Simulation summary

c-silicon, H–C defect pair (H_i–C_i), charge 0, spin 1/2, about C1 symmetry, nucleus: H with 1 C at 1.10 Å, part of the defect, 2.33 Å from the atom with the most spin | HSE | isotropic ¹H hyperfine coupling a: -1.24 MHz | axial ¹H hyperfine coupling b (A∥ = a + 2b): 1.34 MHz | net spin on the atom (in its Voronoi cell): 0.003 electrons
gaseous IrO2(OH), name: hydroxodioxoiridium | ωB97M-V//ωB97X-D3(BJ) (remark: not checked against measurements) | adiabatic electron affinity: 2.36 eV
LaNi2Al3 (Cmcm, orthorhombic), r2SCAN-optimized geometry, lattice parameters a > b > c | r²SCAN | ballistic conductance per area (across the (001) plane): 0.355 ×10¹⁵ S/m² | ballistic conductance per area (across the (100) plane): 0.438 ×10¹⁵ S/m² | ballistic conductance per area (across the (010) plane): 0.374 ×10¹⁵ S/m² | ballistic conductance per area (across the (110) plane): 0.406 ×10¹⁵ S/m² | ballistic conductance per area (across the (101) plane): 0.369 ×10¹⁵ S/m² | ballistic conductance per area (across the (011) plane): 0.341 ×10¹⁵ S/m²
reaction B2* → 2 B* on Ni-terminated δ-Ni2Si(100) (axes b < a < c) | harmonic transition-state theory on r2SCAN+rVV10//rev-vdW-DF2 (remark: the same calculation in rev-vdW-DF2 missed its lab check on barriers; the saddle has no imaginary mode on a rigid slab; the surface itself rearranges) | log10 of the forward rate constant in s⁻¹ (200 °C): 7.4 | log10 of the forward rate constant in s⁻¹ (300 °C): 8.4 | log10 of the forward rate constant in s⁻¹ (400 °C): 9.1
the aqueous equilibrium HBr ⇌ Br⁻ + H⁺ | ωB97M-V/SMD//B3LYP-D4 with 12 explicit outer waters plus a DLPNO-CCSD(T) correction found without them (remark: the method's mean absolute error on like measurements is 1.0 log units; a species often fell apart among outer waters) | pKa at 25 °C: -11.2
L12 PdCu3 (Pm-3m, cubic), r²SCAN geometry | GGA-PBEsol | ballistic conductance per area (across the (001) plane): 0.881 ×10¹⁵ S/m² | ballistic conductance per area (across the (110) plane): 0.951 ×10¹⁵ S/m² | ballistic conductance per area (across the (111) plane): 0.926 ×10¹⁵ S/m²
4H-SiC (P63mc), As on Si's site, 4H polytype, quasi-cubic (k) Si site, charge +1 | HSE | on-site force constant of As (softest direction): 30.0 eV/Å² | on-site force constant of As (intermediate direction): 30.5 eV/Å² | on-site force constant of As (stiffest direction): 30.5 eV/Å²
lone molybdenum (Mo) atom on free-standing pristine monolayer 1H-WSe2, lattice stretched 4% in both in-plane directions | r2SCAN+rVV10 (remark: this method missed its lab check) | binding energy (at its deepest site, against the free atom, positive if bound): 3.27 eV | energy relative to bulk Mo (at its deepest site): 2.72 eV
bare copper(111), reaction [C6H6N]* + HfCpCl3 → Cl* + [C6H6N]Hf(C5H5)Cl2 (HfCpCl3 = trichloro(cyclopentadienyl)hafnium) at a full inhibitor layer of aniline (bound by aniline → C6H6N* + ½ H2; 5.4 per nm²), lateral cell area 1.48 nm², under 10 Pa of gas | transition-state theory on rev-vdW-DF2//r2SCAN+rVV10 (remark: not checked against measurements; a surface atom is drawn up, over an unknown barrier; an inhibitor lifts off the surface, over an unknown barrier; from a constrained structure, not a true saddle; includes a rearrangement of the surface; the top may be a constrained point on the way into the layer; the true top may be higher; with estimated vibrations) | Arrhenius activation energy of the reaction from the adsorbed state (250 °C): 1.47 eV | log10 of the rate constant of the reaction from the adsorbed state in s⁻¹ (250 °C): -1.5 | log10 of the reaction probability per collision (250 °C): -16.3
tungsten disilicide (I4/mmm, tetragonal), randomly placed interstitial H atoms, 12.2 defects per 100 lattice sites | GGA-PBEsol | typical distance from H to the nearest H: 2.85 Å | typical distance from H to the nearest W: 1.86 Å | typical distance from H to the nearest Si: 1.78 Å | typical distance from W to the nearest W: 3.21 Å | typical distance from W to the nearest Si: 2.57 Å | typical distance from Si to the nearest Si: 2.56 Å
amorphous In-Ga-Zn oxide (In:Ga:Zn = 2:3:1), In atom (bonded to 6 O at 2.09 to 2.26 Å), defect-free, quenched sample 2 | HSE06 on r2SCAN geometries (remark: such values missed their lab check, which had only other elements; a learned potential made the glass) | quadrupole coupling C_Q of ¹¹⁵In: -52 MHz
cleavage of the Ge–Ge bond in GeH2F-GeH3 (Ge cluster model) by F⁻ in aqueous solution, 1 M etchant, +3 explicit H2O, direct reaction, no adduct formed | ωB97M-V/SMD//B3LYP-D4 (remark: this method missed its lab check; the change with temperature is unreliable; ωB97M-V's barriers for Ge and SiGe are far above those from measured etch rates) | Gibbs energy barrier at 80 °C (largest rise from the reactants or any minimum reached first): 138.2 kJ/mol | log10 of the Eyring rate per bond in s⁻¹ (80 °C, 1 mol/L of etchant): -7.6